Simulation summary

[r2SCAN] Mo3Si (Pm-3n, no. 223), O bound to the Si vacancy, O next to 4 Mo, one Mo atom moved from its own site to a site of Si: lowest of the three local vibrational mode energies of O (host atoms fixed) = 51 meV, second-lowest of the three local vibrational mode energies of O (host atoms fixed) = 60 meV, highest vibrational mode energy ħω of O (host atoms fixed) = 69 meV